Simulation summary

Mo<sub>2</sub>Ti<sub>2</sub>CN<sub>3</sub> [P3m1, trigonal] by DFT-PBEsol → density of states within about 0.2 eV of the Fermi level 0.640 states/eV per atom, spin polarisation near the Fermi level -9.14 %, largest spin moment on one atom 0.295 μB
SnSi<sub>2</sub>CGe<sub>2</sub> [P3m1, trigonal] by r2SCAN+rVV10 → density of states within about 0.2 eV of the Fermi level 0.249 states/eV per atom